First-principles data

Crystal, Space group, System, Method, Remark, Result
CaHfGeO5, C2/c, +2% biaxial strain in the (001) plane, MACE-MPA-0 (machine-learned potential), -, "energy relative to the unstrained cell 6.503 meV/atom; mean in-plane stress, positive in tension 3.694 GPa"
GaInLu, P-6m2, -, r²SCAN, -, volume 21.4 Å³ per atom
SnMnF6, P-1, -, HSE06, not the ground state; without LO-TO splitting, highest zone-center phonon 621 cm⁻¹
GaPdYLa, Amm2, -, r2SCAN+SOC, -, density of states within about 0.2 eV of the Fermi level 0.700 states/eV per atom; mean Fermi velocity 3.147 10⁵ m/s
Ba2CuAuO4, P4/mmm, -2% biaxial strain in the (100) plane, SevenNet-0 (machine-learned potential), -, "energy relative to the unstrained cell 6.010 meV/atom; mean in-plane stress, positive in tension -2.719 GPa"
ordered In0.5Al0.5P, P-4m2, +2% biaxial strain in the (001) plane, PBEsol, -, lowest optical phonon at the zone centre (negative if imaginary) 99.51 cm⁻¹; mean lattice thermal conductivity at 300 K 33.48 W/(m K); lattice thermal conductivity across the c axis at 300 K 37.65 W/(m K); lattice thermal conductivity along the c axis at 300 K 25.15 W/(m K); mean lattice thermal conductivity at 300 K with a single isotope of each element 33.56 W/(m K)
ReB2-type ruthenium diboride, -, -, PBEsol, -, density of states within about 0.2 eV of the Fermi level 0.350 states/eV per atom
SnHg2GeAsP3, P1, -, HSE06, -, formation energy -0.02 eV per atom
Al2TiSr3O9, P-3m1, -0.5% biaxial strain in the (0001) plane, MACE-MPA-0 (machine-learned potential), -, volume 11.6 Å³ per atom
La6As2Se3S, C2, on the lattice of La6P2Se3S, HSE06, -, density of states within about 0.4 eV of the Fermi level 0.373 states/eV per atom
1T-tantalum disulphide, -, -1.2% biaxial strain in the (0001) plane, LDA (VWN)+SOC, -, density of states within about 0.2 eV of the Fermi level 0.492 states/eV per atom; mean Fermi velocity 5.291 10⁵ m/s
In2Cu3Mg, P-3m1, -, r²SCAN, -, computed band gap 0.00 eV